Computed values

| compound | system | theory | remark | result |
|---|---|---|---|---|
| aluminium fluoride (AlF3) | aluminum recoil atom, α-AlF3, coordination 6 (F), 176-atom cell at 0 K, knock-on direction ≈3° from [0001] and 52° from the nearest bonded neighbour, miss distance 1.4 Å to the F atom 1.1 Å ahead, single run with 9.09 eV recoil energy | r²SCAN | not checked against measurements | excess potential energy ΔE_pot over the pristine lattice at the trajectory's highest-energy snapshot 7.57 eV |
| hafnia (HfO2) | oxygen recoil atom, monoclinic baddeleyite, a < b < c, β = 99°, 3-fold coordinated by Hf, 192-atom cell at 0 K, recoil about 3° off [-100] and 59° from the nearest bond direction, path passing 1.0 Å from the Hf atom 3.4 Å ahead, single trajectory at 42.8 eV recoil energy | r2SCAN molecular dynamics | the pseudopotentials are a few % off in the closest collision | potential energy relative to the perfect crystal at 2.48 fs 2.35 eV; potential energy relative to the perfect crystal at 3.98 fs 5.46 eV; potential energy relative to the perfect crystal at 5.53 fs 8.95 eV; potential energy relative to the perfect crystal at 8.27 fs 12.58 eV; potential energy relative to the perfect crystal at 12.55 fs 31.45 eV; potential energy relative to the perfect crystal at 18.43 fs 17.36 eV |
| MoS2 | recoiling S atom, 2H polytype, bonded to 3 Mo, 150-atom cell at 0 K, at r2SCAN+rVV10's lattice, kicked along [0.8 -1 0.2 -0.14], 60° from pointing at a bonded neighbour, on a line that passes 1.4 Å from the S atom 2.8 Å ahead, one trajectory after a recoil of 13.1 eV | r²SCAN | not checked against measurements | excess potential energy ΔE_pot over the pristine lattice at the trajectory's highest-energy snapshot 10.50 eV |
| boron nitride (BN) | nitrogen recoil atom, hexagonal BN structure, atom with 3 B neighbours, 192 atoms at 0 K, lattice from r2SCAN+rVV10, recoil direction [1 -0.55 -0.45 -0.43] (45° from a bond), passing 0.6 Å from the N atom 5.0 Å along the path, one run with a 24.8 eV recoil | PBEsol on r2SCAN geometries | not checked against measurements | excess potential energy ΔE_pot over the pristine lattice at the trajectory's highest-energy snapshot 17.06 eV |